Relaxed structures from a DFT study of interstitial O near the interface of amorphous Al2O3 on amorphous In3GaZn2O8

They can include metastable forms and reference structures, such as a clean host or a free molecule. Learned potentials proposed many of the starting structures, and made any amorphous part.

A periodic cell (Al52Ga10In30O159Zn20), relaxed in r2SCAN:
271
Lattice="11 0 0 0 11 0 0 0 26.1985" pbc="T T T"
O 0.335 10.033 0.228
O 7.526 9.436 0.255
In 8.224 3.523 0.361
In 2.536 3.672 0.64
O 5.489 7.134 0.653
Zn 3.602 0.244 0.779
Zn 6.968 0.223 0.799
O 9.224 5.177 0.977
O 5.945 3.173 1.121
Ga 5.676 5.226 1.076
In 9.389 9.087 1.083
In 3.433 7.401 1.187
O 1.286 7.688 1.216
O 3.792 5.173 1.456
In 0.092 5.96 1.451
Zn 0.016 2.294 1.628
O 9.137 2.238 1.685
O 3.244 9.603 1.806
O 3.244 1.951 1.886
Zn 1.293 9.685 2.013
O 1.001 3.888 2.261
O 5.85 0.085 2.389
O 9.472 7.462 2.403
O 0.822 0.694 2.604
Zn 8.416 5.765 2.647
O 8.824 10.497 2.564
In 5.316 2.068 2.732
O 6.517 5.632 2.735
O 3.894 7.136 3.303
Ga 2.32 1.494 3.474
Zn 8.78 2.762 3.481
Zn 3.934 5.069 3.501
Ga 10.259 0.016 3.588
O 0.524 6.381 3.712
O 0.195 9.369 3.712
In 4.171 9.424 3.68
O 7.118 1.967 3.959
O 9.378 4.547 3.981
O 4.675 3.451 4.072
Ga 10.168 7.66 4.134
In 7.191 10.714 4.135
O 6.072 8.936 4.237
O 3.535 0.362 4.317
In 0.585 4.239 4.296
O 10.01 1.554 4.533
In 6.247 6.881 4.518
Zn 2.255 7.041 4.458
O 1.704 2.49 4.87
O 2.486 5.181 5.011
O 8.448 7.154 4.99
O 2.85 8.716 5.281
Zn 1.092 9.463 5.503
O 8.847 10.231 5.499
In 6.133 2.918 5.595
O 6.649 5.034 5.646
O 10.822 7.98 5.95
O 6.265 0.535 5.984
In 8.721 5.017 5.969
Zn 4.244 0.669 6.098
O 10.665 4.003 6.297
O 5.083 6.995 6.323
In 9.132 1.184 6.363
Zn 1.27 1.573 6.515
O 4.34 2.58 6.626
O 7.995 2.998 6.69
In 2.795 4.243 6.789
In 8.844 8.448 6.801
O 0.781 10.761 6.882
O 10.642 2.76 7.09
Zn 0.304 6.603 7.244
In 3.925 8.388 7.225
Zn 5.816 5.561 7.368
O 9.311 6.37 7.537
O 4.248 10.439 7.652
O 2.105 2.58 7.936
O 1.885 8.028 7.919
In 6.467 10.842 7.996
O 1.359 5.311 8.114
O 7.253 8.866 8.051
O 8.524 0.688 8.275
O 4.219 4.762 8.269
Ga 0.957 9.612 8.341
O 6.058 1.781 8.826
In 4.104 2.537 8.767
In 7.839 2.861 8.833
O 10.196 9.174 8.841
O 6.872 4.9 8.901
In 0.502 3.464 9.108
Zn 8.651 5.704 9.249
O 4.579 8.148 9.308
Zn 2.112 6.718 9.417
O 9.472 3.968 9.688
O 1.761 10.004 9.9
In 3.895 10.104 9.928
In 6.636 8.328 10.05
In 9.414 0.12 10.091
O 10.883 1.562 10.074
O 3.483 1.152 10.177
In 4.995 5.182 10.196
O 6.091 10.398 10.184
O 8.549 7.275 10.417
Ga 10.239 8.09 10.403
O 2.019 3.732 10.504
Zn 1.547 0.805 10.574
O 0.515 6.831 10.645
O 8.05 1.665 10.81
O 4.844 3.237 10.783
Zn 6.051 1.471 10.884
O 3.251 6.301 10.967
O 6.096 6.543 11.249
O 9.909 9.584 11.527
Ga 3.221 2.73 11.657
In 9.296 2.974 11.806
In 1.554 5.296 11.934
O 3.73 9.599 12.047
Zn 7.941 6.386 12.139
In 4.46 7.555 12.207
O 2.134 1.354 12.35
O 10.905 4.014 12.423
O 8.022 4.533 12.59
O 6.255 8.69 12.582
O 5.31 1.304 12.705
O 3.042 4.099 12.902
Zn 5.463 10.42 12.852
O 10.046 1.415 13.257
Ga 9.93 9.022 13.299
O 8.704 7.62 13.472
Ga 0.86 1.466 13.609
In 2.429 9.482 13.637
O 0.617 8.383 13.728
O 0.944 5.665 14.044
O 3.432 7.54 13.972
Ga 5.921 2.107 14.211
Al 10.968 4.234 14.154
O 5.748 3.95 14.264
Al 7.588 4.24 14.281
Zn 3.93 4.569 14.412
O 7.738 2.432 14.47
In 7.106 8.517 14.531
O 1.298 10.965 14.586
O 6.334 10.457 14.681
O 0.935 2.9 14.754
O 9.422 9.959 14.825
O 9.456 4.527 15.027
Al 0.752 7.105 14.952
In 9.17 1.094 15.198
O 7.305 5.744 15.348
O 3.058 9.399 15.706
Al 3.648 7.658 15.833
O 5.263 1.604 15.928
O 4.062 5.8 15.932
O 10.213 7.275 15.861
O 5.624 7.709 15.924
Al 8.979 5.996 15.971
O 1.931 6.91 16.217
Al 6.148 0.086 16.292
O 3.01 3.551 16.309
Al 9.76 8.983 16.307
Al 1.82 10.54 16.272
Al 5.792 5.881 16.39
Al 1.238 2.663 16.511
O 8.078 8.484 16.605
O 10.394 2.075 16.695
Al 2.374 5.217 16.704
O 7.835 0.411 16.785
O 2.066 1.159 16.883
O 0.282 9.739 16.945
Al 4.545 2.892 16.96
O 0.641 4.335 17.053
O 5.744 4.205 17.22
Al 9.781 3.591 17.405
O 5.49 9.873 17.396
O 8.889 5.175 17.54
Al 6.54 8.308 17.479
O 8.041 2.898 17.834
O 3.855 7.773 17.87
O 6.622 6.442 17.96
Al 7.265 4.468 18.118
O 2.586 10.276 18.221
Al 7.916 1.239 18.341
Al 4.084 9.425 18.352
O 4.21 2.055 18.454
O 2.537 5.33 18.46
Al 2.545 1.157 18.712
Al 0.825 9.641 18.682
O 1.424 2.592 18.817
Al 2.704 6.991 18.956
Al 1.094 4.395 19.088
O 6.467 0.631 19.169
O 10.192 3.512 19.196
O 1.317 8.023 19.173
O 6.813 8.584 19.242
O 10.137 9.114 19.282
O 9.318 0.902 19.375
Al 10.879 1.869 19.549
O 0.022 5.779 19.458
O 0.775 0.222 19.577
Al 7.192 6.852 19.691
O 7.481 4.774 19.872
Al 10.648 7.464 19.922
Al 5.072 1.583 19.964
Al 9.416 5.065 19.964
O 8.903 6.839 20.049
O 4.513 9.395 20.151
Al 6.362 10.031 20.29
Al 9.46 10.372 20.274
O 3.345 0.921 20.399
O 3.401 6.816 20.566
O 1.811 4.332 20.91
O 5.907 6.434 20.872
O 5.897 2.875 20.964
O 7.951 10.228 21.082
O 0.413 1.917 21.291
Al 6.114 4.677 21.316
Al 4.792 7.799 21.321
O 5.557 0.406 21.389
Al 0.927 0.203 21.486
Al 3.776 10.53 21.478
O 9.813 4.648 21.641
O 0.126 7.452 21.64
O 2.067 9.847 21.562
Al 2.912 5.521 21.651
O 10.388 10.408 21.756
O 6.129 8.818 21.988
Al 1.347 3.111 22.098
O 4.334 4.597 22.204
Al 6.478 1.72 22.296
Al 1.679 8.168 22.408
Al 0.077 5.769 22.541
O 3.586 8.261 22.624
O 8.143 2.285 22.695
Al 7.53 9.576 22.664
O 7.153 4.862 22.833
O 1.851 6.308 22.823
O 2.739 2.416 23.007
Al 8.794 4.095 22.986
O 3.966 10.921 23.291
O 0.995 0.429 23.445
O 0.61 4.049 23.351
Al 10.41 9.967 23.444
Al 4.112 3.417 23.511
O 8.94 8.875 23.479
O 7.011 0.07 23.592
O 5.559 2.404 23.683
O 9.768 5.88 23.777
Al 2.636 0.86 23.89
O 0.724 8.808 23.885
O 4.943 6.403 24.111
Al 6.5 5.748 24.246
Al 8.494 1.453 24.253
Al 4.073 7.866 24.257
Al 9.184 7.361 24.444
Al 5.383 10.762 24.354
O 9.802 0.288 24.58
O 9.318 3.339 24.605
O 5.316 9.068 24.847
O 7.489 7.101 24.87
Al 0.045 3.813 24.98
O 3.966 3.367 25.294
Al 0.517 0.562 25.358
O 2.759 7.997 25.407
O 2.336 0.561 25.562
O 7.423 1.763 25.648
Al 5.641 2.552 25.581
O 6.55 4.599 25.584
Al 0.976 8.376 25.655
O 5.149 0.735 25.824
O 10.22 7.753 25.807
O 0.446 2.287 25.869
Al 6.474 8.182 25.864
O 0.992 4.915 25.985

A periodic cell (Al52Ga10In30O159Zn20, charge +2), relaxed in r2SCAN:
271
Lattice="11 0 0 0 11 0 0 0 26.1985" pbc="T T T"
O 7.53 9.438 0.249
O 0.351 10.126 0.218
In 8.272 3.508 0.318
In 2.553 3.63 0.62
Zn 3.595 0.242 0.725
O 5.548 7.104 0.658
Zn 6.876 0.198 0.755
O 5.957 3.153 1.126
O 9.196 5.149 1.115
Ga 5.697 5.193 1.057
In 9.407 9.238 1.073
In 3.481 7.413 1.155
O 1.341 7.811 1.203
In 10.927 6.265 1.252
O 3.799 5.171 1.416
Zn 0.031 2.19 1.564
O 9.173 2.274 1.7
O 3.342 1.896 1.817
O 3.282 9.61 1.757
Zn 1.331 9.771 2.011
O 5.851 0.053 2.408
O 9.387 7.545 2.369
O 1.324 3.39 2.456
O 8.85 10.58 2.581
O 0.845 0.672 2.686
In 5.299 2.054 2.732
Zn 8.378 5.792 2.728
O 6.485 5.576 2.765
O 3.962 7.147 3.277
Ga 2.281 1.739 3.409
Zn 3.934 5.063 3.416
Zn 8.836 2.744 3.492
O 0.522 6.405 3.536
In 4.176 9.561 3.623
Ga 10.282 0.013 3.661
O 0.18 9.344 3.675
O 7.127 1.992 3.929
O 4.559 3.421 4.104
O 9.463 4.499 4.133
Ga 10.158 7.667 4.066
In 7.213 10.668 4.059
In 0.614 4.337 4.164
O 3.547 0.506 4.269
Zn 2.268 7.075 4.329
O 6.009 8.979 4.326
In 6.093 6.899 4.458
O 10.015 1.538 4.645
O 2.464 5.226 4.922
O 8.395 7.1 4.918
O 1.699 2.582 5.011
O 2.825 8.751 5.199
O 8.876 10.16 5.416
In 6.156 2.951 5.533
Zn 1.047 9.423 5.454
O 6.562 5.046 5.609
O 10.775 7.932 5.875
Zn 4.312 0.601 6.033
O 6.476 0.57 6.011
In 8.61 5.111 5.978
In 8.831 1.124 6.29
O 4.98 6.955 6.278
In 2.903 3.896 6.422
Zn 1.134 1.493 6.517
O 4.457 2.458 6.637
O 10.759 4.021 6.557
O 7.988 3.072 6.691
In 8.804 8.411 6.713
O 0.799 10.677 6.867
In 3.821 8.367 7.117
O 10.582 2.739 7.18
Zn 5.677 5.516 7.326
Zn 0.282 6.698 7.331
O 0.746 4.764 7.355
O 9.298 6.353 7.554
O 4.296 10.391 7.572
O 2.099 2.496 7.886
O 1.736 7.906 7.89
O 7.168 8.772 7.903
In 6.456 10.794 8.008
O 4.035 4.699 8.147
O 8.468 0.689 8.279
Ga 0.855 9.588 8.327
In 4.035 2.5 8.758
In 7.763 2.84 8.83
O 6.778 4.881 8.849
O 10.113 9.148 8.812
O 5.995 1.718 8.923
In 0.448 3.152 9.211
Zn 8.613 5.599 9.248
O 4.373 8.084 9.202
O 9.434 3.857 9.704
O 0.007 1.186 9.849
Zn 2.266 7.587 9.839
In 6.565 8.144 9.832
O 1.844 9.695 9.874
In 4.013 10.099 9.92
In 9.298 0.092 10.128
O 3.428 1.061 10.133
In 4.759 5.226 10.092
O 6.163 10.198 10.129
O 1.954 3.809 10.419
O 8.488 7.203 10.369
Ga 10.131 8.07 10.378
O 0.501 6.894 10.544
Zn 1.59 0.514 10.645
O 4.698 3.272 10.748
O 8.008 1.661 10.84
Zn 5.988 1.605 10.935
O 3.187 6.394 11.064
O 5.994 6.536 11.116
O 9.863 9.559 11.512
Ga 3.082 2.804 11.64
In 1.444 5.359 11.86
In 9.112 2.998 11.96
O 3.764 9.554 12.032
Zn 7.834 6.474 12.148
O 2.049 1.393 12.29
In 4.51 7.495 12.337
O 10.842 3.978 12.359
O 7.873 4.601 12.562
O 5.319 1.245 12.691
O 6.263 8.575 12.705
O 2.949 4.165 12.868
Zn 5.521 10.355 12.866
O 10.006 1.387 13.24
Ga 9.926 9.023 13.305
O 8.718 7.615 13.472
Ga 0.815 1.465 13.606
O 0.627 8.413 13.706
In 2.463 9.481 13.658
O 0.863 5.707 13.95
O 3.393 7.536 14.02
Al 10.935 4.251 14.093
Ga 5.899 2.086 14.2
O 5.679 3.926 14.262
Al 7.509 4.278 14.269
O 7.728 2.453 14.358
Zn 3.851 4.536 14.422
In 7.146 8.514 14.609
O 1.334 10.989 14.568
O 0.908 2.925 14.713
O 6.36 10.473 14.685
O 9.419 9.962 14.831
O 9.406 4.554 14.916
Al 0.74 7.116 14.923
In 9.125 1.104 15.199
O 7.267 5.766 15.336
O 3.057 9.409 15.722
O 10.198 7.282 15.834
O 5.254 1.606 15.916
O 4.049 5.802 15.943
Al 8.975 5.983 15.92
Al 3.63 7.658 15.874
O 5.615 7.718 15.962
O 1.901 6.891 16.199
Al 6.135 0.089 16.299
O 2.999 3.558 16.272
Al 9.769 8.985 16.319
Al 1.819 10.556 16.278
Al 5.773 5.893 16.412
Al 1.204 2.677 16.473
O 8.079 8.511 16.633
O 10.366 2.103 16.665
Al 2.358 5.217 16.716
O 7.818 0.44 16.784
O 2.031 1.183 16.881
Al 4.542 2.908 16.944
O 0.286 9.746 16.942
O 0.631 4.331 17.058
O 5.748 4.211 17.221
O 5.488 9.879 17.408
Al 9.776 3.593 17.452
O 8.886 5.167 17.483
Al 6.539 8.313 17.503
O 8.039 2.906 17.86
O 3.831 7.784 17.867
O 6.633 6.44 17.979
Al 7.275 4.487 18.121
O 2.579 10.295 18.212
Al 7.912 1.247 18.352
O 4.199 2.063 18.432
Al 4.074 9.437 18.353
O 2.53 5.331 18.466
Al 2.533 1.172 18.706
Al 0.824 9.644 18.682
O 1.415 2.6 18.848
Al 2.7 6.991 18.964
Al 1.099 4.397 19.117
O 6.465 0.629 19.175
O 10.179 3.52 19.241
O 1.32 8.028 19.18
O 6.827 8.587 19.257
O 10.14 9.108 19.279
O 9.32 0.905 19.377
O 0.02 5.773 19.497
O 0.774 0.227 19.583
Al 10.878 1.875 19.574
Al 7.217 6.857 19.705
Al 5.062 1.581 19.935
O 7.51 4.78 19.884
Al 10.663 7.467 19.947
Al 9.428 5.07 20.053
O 8.918 6.845 20.106
O 4.522 9.398 20.147
Al 6.373 10.034 20.297
Al 9.466 10.37 20.267
O 3.359 0.914 20.383
O 3.424 6.814 20.556
O 5.901 2.886 20.925
O 1.821 4.343 20.924
O 5.926 6.435 20.876
O 7.963 10.227 21.091
O 0.411 1.927 21.312
Al 6.119 4.686 21.302
Al 4.808 7.801 21.301
O 5.565 0.409 21.4
Al 0.933 0.209 21.475
Al 3.782 10.523 21.471
Al 2.943 5.522 21.646
O 2.077 9.855 21.567
O 0.172 7.447 21.658
O 10.4 10.402 21.744
O 9.807 4.665 21.751
O 6.144 8.809 21.98
Al 1.375 3.111 22.108
Al 6.442 1.752 22.242
O 4.362 4.593 22.194
Al 1.717 8.172 22.41
Al 0.16 5.778 22.602
O 3.622 8.274 22.611
Al 7.565 9.514 22.649
O 8.133 2.175 22.708
O 7.176 4.806 22.821
O 1.93 6.33 22.837
Al 8.743 3.909 22.946
O 2.783 2.392 22.965
O 3.974 10.896 23.291
O 0.994 0.441 23.435
O 0.723 4.068 23.387
Al 10.445 9.962 23.424
Al 4.128 3.411 23.496
O 8.986 8.852 23.474
O 7.043 10.969 23.643
O 5.579 2.392 23.669
Al 2.649 0.857 23.863
O 0.76 8.83 23.896
O 10.086 5.974 23.981
O 5.005 6.389 24.107
Al 8.352 1.207 24.225
Al 6.555 5.716 24.236
Al 4.109 7.837 24.231
Al 5.382 10.709 24.342
Al 9.268 7.383 24.475
O 9.795 0.254 24.566
O 9.31 3.485 24.6
O 5.347 9.025 24.848
O 7.566 7.06 24.868
Al 0.016 3.956 24.973
Al 0.507 0.633 25.299
O 3.983 3.365 25.276
O 2.803 8.005 25.389
O 2.329 0.622 25.538
O 7.437 1.739 25.647
Al 5.657 2.557 25.572
O 6.566 4.559 25.573
Al 1.048 8.484 25.654
O 5.168 0.713 25.797
O 0.418 2.348 25.825
Al 6.521 8.142 25.847
O 10.254 7.827 25.885
O 0.946 4.904 26.171

A periodic cell (Al52Ga10In30O159Zn20, charge +1, net moment 1 μB), relaxed in r2SCAN:
271
Lattice="11 0 0 0 11 0 0 0 26.1985" pbc="T T T"
O 7.539 9.44 0.233
O 0.323 10.066 0.218
In 8.233 3.511 0.349
O 5.518 7.118 0.65
Zn 3.616 0.21 0.735
In 2.559 3.614 0.664
Zn 6.922 0.212 0.753
O 5.963 3.161 1.123
Ga 5.685 5.207 1.065
O 9.155 5.169 1.065
In 9.402 9.178 1.067
In 3.46 7.401 1.172
O 1.318 7.769 1.199
In 10.926 6.206 1.283
O 3.791 5.167 1.426
Zn 0.029 2.156 1.603
O 9.169 2.25 1.677
O 3.337 1.873 1.814
O 3.275 9.583 1.769
Zn 1.327 9.731 2.02
O 5.867 0.038 2.381
O 9.408 7.512 2.365
O 1.304 3.377 2.474
O 8.842 10.536 2.571
O 0.855 0.63 2.676
In 5.312 2.027 2.714
Zn 8.382 5.761 2.735
O 6.484 5.596 2.753
O 3.938 7.136 3.285
Ga 2.292 1.705 3.42
Zn 3.921 5.048 3.448
Zn 8.813 2.724 3.475
O 0.508 6.349 3.556
In 4.169 9.515 3.645
Ga 10.274 10.976 3.643
O 0.176 9.31 3.684
O 7.123 1.964 3.932
O 9.412 4.504 4.049
O 4.607 3.408 4.053
Ga 10.162 7.628 4.083
In 7.202 10.673 4.082
In 0.587 4.263 4.239
O 3.546 0.467 4.263
O 6.025 8.953 4.298
Zn 2.251 7.04 4.353
In 6.132 6.88 4.482
O 10.008 1.521 4.58
O 2.47 5.194 4.921
O 8.421 7.091 4.923
O 1.74 2.544 5.009
O 2.822 8.724 5.211
O 8.864 10.167 5.443
In 6.126 2.938 5.533
Zn 1.049 9.406 5.468
O 6.602 5.037 5.621
O 10.801 7.907 5.895
O 6.379 0.547 5.989
Zn 4.282 0.641 6.041
In 8.666 5.042 5.987
In 8.935 1.133 6.311
O 4.999 6.955 6.294
O 10.604 3.857 6.357
Zn 1.191 1.47 6.502
O 4.392 2.522 6.622
In 2.782 4.009 6.577
O 7.95 3.017 6.688
In 8.82 8.388 6.728
O 0.751 10.678 6.857
O 10.557 2.644 7.079
In 3.839 8.375 7.133
Zn 5.705 5.505 7.33
Zn 0.349 6.645 7.312
O 9.308 6.355 7.542
O 1.061 4.942 7.643
O 4.266 10.409 7.591
O 2.088 2.441 7.919
O 1.779 7.97 7.901
O 7.176 8.777 7.918
In 6.452 10.799 7.986
O 4.085 4.708 8.198
O 8.459 0.671 8.271
Ga 0.876 9.601 8.327
In 4.055 2.515 8.752
In 7.769 2.841 8.82
O 10.129 9.179 8.832
O 6 1.722 8.902
O 6.797 4.883 8.865
In 0.471 3.305 9.092
Zn 8.616 5.632 9.226
O 4.386 8.105 9.23
O 9.441 3.891 9.673
Zn 2.289 7.578 9.822
O 10.959 1.348 9.897
In 6.576 8.181 9.859
O 1.829 9.774 9.887
In 3.993 10.127 9.921
In 9.334 0.115 10.104
In 4.807 5.223 10.125
O 6.148 10.232 10.132
O 3.444 1.103 10.154
O 1.969 3.798 10.43
O 8.51 7.223 10.375
Ga 10.155 8.093 10.387
Zn 1.564 0.628 10.579
O 0.539 6.942 10.592
O 8.016 1.677 10.822
O 4.737 3.272 10.766
Zn 6.004 1.602 10.926
O 3.218 6.4 11.07
O 6.027 6.552 11.14
O 9.867 9.583 11.52
Ga 3.102 2.793 11.628
In 9.181 3.021 11.865
In 1.48 5.358 11.854
O 3.772 9.571 12.039
Zn 7.869 6.46 12.139
O 2.067 1.381 12.293
In 4.52 7.521 12.333
O 10.858 4.026 12.359
O 7.92 4.589 12.562
O 5.336 1.261 12.698
O 6.276 8.606 12.697
O 2.969 4.154 12.869
Zn 5.527 10.376 12.862
O 10.012 1.422 13.233
Ga 9.934 9.031 13.301
O 8.729 7.617 13.475
Ga 0.822 1.476 13.59
O 0.634 8.429 13.721
In 2.464 9.506 13.652
O 0.895 5.715 13.968
O 3.403 7.558 14.021
Al 10.95 4.269 14.092
Ga 5.907 2.104 14.205
O 5.698 3.946 14.255
Al 7.538 4.276 14.265
O 7.726 2.462 14.414
Zn 3.868 4.55 14.411
O 1.33 0.006 14.575
In 7.154 8.526 14.599
O 0.921 2.936 14.701
O 6.364 10.478 14.691
O 9.422 9.969 14.828
O 9.43 4.562 14.938
Al 0.754 7.128 14.929
In 9.137 1.111 15.187
O 7.283 5.77 15.334
O 3.059 9.424 15.726
O 10.211 7.293 15.842
O 5.257 1.613 15.92
O 4.055 5.812 15.937
Al 8.984 5.998 15.926
Al 3.637 7.672 15.869
O 5.622 7.726 15.955
O 1.912 6.906 16.211
Al 6.145 0.099 16.301
O 3.009 3.566 16.272
Al 9.774 8.996 16.317
Al 1.821 10.571 16.278
Al 5.782 5.899 16.399
Al 1.217 2.686 16.453
O 8.086 8.513 16.632
O 10.381 2.107 16.652
Al 2.37 5.226 16.713
O 7.831 0.44 16.784
O 2.04 1.197 16.887
Al 4.548 2.914 16.945
O 0.29 9.761 16.945
O 0.647 4.334 17.052
O 5.752 4.219 17.213
Al 9.784 3.598 17.427
O 5.492 9.887 17.407
O 8.894 5.178 17.491
Al 6.543 8.319 17.498
O 8.045 2.914 17.846
O 3.839 7.791 17.874
O 6.635 6.448 17.971
Al 7.277 4.494 18.112
O 2.584 10.309 18.219
Al 7.919 1.257 18.345
O 4.209 2.081 18.441
Al 4.077 9.445 18.352
O 2.54 5.336 18.468
Al 2.546 1.189 18.711
Al 0.83 9.656 18.684
O 1.428 2.608 18.869
Al 2.703 6.997 18.968
Al 1.102 4.402 19.11
O 6.469 0.643 19.164
O 10.19 3.524 19.212
O 1.325 8.04 19.181
O 6.822 8.591 19.255
O 10.141 9.117 19.271
O 9.323 0.916 19.374
O 0.025 5.786 19.465
O 0.769 0.232 19.591
Al 10.883 1.885 19.576
Al 7.211 6.859 19.701
Al 5.076 1.599 19.948
O 7.505 4.791 19.873
Al 10.66 7.474 19.931
Al 9.431 5.072 20.007
O 8.917 6.848 20.084
O 4.521 9.407 20.148
Al 6.371 10.047 20.288
Al 9.47 10.38 20.261
O 3.363 0.931 20.386
O 3.41 6.821 20.571
O 5.907 2.897 20.942
O 1.8 4.358 20.943
O 5.92 6.444 20.875
O 7.963 10.234 21.077
O 0.405 1.93 21.318
Al 6.127 4.692 21.313
Al 4.804 7.81 21.314
O 5.575 0.425 21.388
Al 0.928 0.213 21.487
Al 3.785 10.541 21.466
O 0.156 7.454 21.647
O 2.078 9.863 21.564
O 9.846 4.639 21.679
Al 2.927 5.533 21.668
O 10.394 10.402 21.745
O 6.136 8.83 21.989
Al 1.348 3.122 22.122
O 4.348 4.601 22.206
Al 6.478 1.755 22.267
Al 1.702 8.179 22.407
Al 0.115 5.774 22.569
O 3.602 8.273 22.617
O 8.15 2.272 22.702
Al 7.55 9.565 22.651
O 7.179 4.857 22.827
O 1.882 6.327 22.85
O 2.756 2.405 22.989
Al 8.802 4.059 22.994
O 3.985 10.916 23.276
O 0.999 0.438 23.432
O 0.669 4.064 23.41
Al 10.416 9.961 23.425
Al 4.117 3.413 23.504
O 8.956 8.865 23.478
O 7.048 0.05 23.606
O 5.571 2.406 23.671
O 9.834 5.902 23.815
Al 2.65 0.85 23.87
O 0.737 8.826 23.888
O 4.972 6.407 24.1
Al 8.44 1.363 24.231
Al 6.521 5.738 24.24
Al 4.097 7.865 24.241
Al 5.399 10.749 24.332
Al 9.208 7.366 24.447
O 9.802 0.271 24.562
O 9.33 3.37 24.622
O 5.338 9.06 24.843
O 7.519 7.082 24.877
Al 0.047 3.806 25.016
Al 0.523 0.561 25.312
O 3.965 3.356 25.286
O 2.785 7.999 25.392
O 2.341 0.517 25.532
O 7.431 1.753 25.645
Al 5.65 2.561 25.571
O 6.543 4.572 25.565
Al 1.024 8.441 25.647
O 5.168 0.727 25.798
O 10.253 7.746 25.832
O 0.468 2.263 25.859
Al 6.495 8.167 25.856
O 0.917 4.845 26.17
